Formula	Space group	Case	Functional	Remark	Surface energy [J/m²]
rutile SnO2(001)	-	4.8 Å thick film	PET-OMAD-S (machine-learned potential)	-	2.1
NiAg2Cu2Al5(010)	Cm	4.1 Å thick film	DFT (PBE)	doubtful: it includes the strain energy of another functional's geometry	1.1